DFT results

At the HSE level, Rh₃NiGa₂ (Cmmm) shows a heat of formation of -0.75 eV atom⁻¹. According to r²SCAN, PbGe₃ (P4̄m2) has a heat of formation of 0.17 eV atom⁻¹. According to DFT-LDA, SrAu₄ZnIn (I4̄m2) has a heat of formation of -0.46 eV atom⁻¹. At the RPA@r2SCAN level, LiBaBO₃ (C2/m) shows a heat of formation of -2.79 eV atom⁻¹. At the GGA-PBEsol level, In₂Al₂PAs₃ (R3m) shows a heat of formation of -0.30 eV atom⁻¹. According to SevenNet-0 (machine-learned potential), Hf₄CN (Cmmm) has a heat of formation of -1.00 eV atom⁻¹. At the HSE level, NaCd₂InSe₄ (I4̄2m) shows a heat of formation of -0.84 eV atom⁻¹. According to r2SCAN+rVV10, NbPdPt (I4mm) has a heat of formation of -0.60 eV atom⁻¹. At the GGA-PBEsol level, Sc₂RuPd (Fm3̄m) shows a heat of formation of -0.76 eV atom⁻¹. According to PET-OMat-S (machine-learned potential), Ba₂AuAs (Fm3̄m) has a heat of formation of -0.95 eV atom⁻¹. According to DFT-LDA, TaW₂CN₂ (Amm2) (remark: doubtful: it includes the strain energy of another functional's geometry) has a heat of formation of -0.70 eV atom⁻¹. At the BLYP level, Cu₂HgPbSe₄ (I4̄2m) (remark: doubtful: it includes the strain energy of another functional's geometry) shows a heat of formation of -0.19 eV atom⁻¹. According to GGA-PBEsol, Ga₂O₃ (R3m) has a heat of formation of -1.86 eV atom⁻¹. When Ga2O3 (β, monoclinic, C2/m) is measured, the formation enthalpy is -1089.1 kJ/mol. At the PET-MAD-S 1.6 (machine-learned potential) level, K₂Li₄LaAcAs₄ (C2/m) shows a heat of formation of -1.07 eV atom⁻¹. According to r²SCAN, Ba6STeSe4 (C2/m) has a heat of formation of -2.34 eV atom⁻¹. According to HSE, TiVN (P4/mmm) (remark: doubtful: it includes the strain energy of another functional's geometry) has a heat of formation of -1.15 eV atom⁻¹.